Calculated properties

formula	case	method	remark	α_iso (static, electronic) [Å3]
gaseous Cu(OH)(iPr-amd)	name: (N,N'-diisopropylacetamidinato)(hydroxo)copper	ωB97M-V without VV10//ωB97X-D3(BJ)	not checked against measurements	22.2
gaseous As(NHMe)3	name: tris(methylamino)arsine	ωB97M-V without VV10//ωB97X-D3(BJ)	not checked against measurements	14.5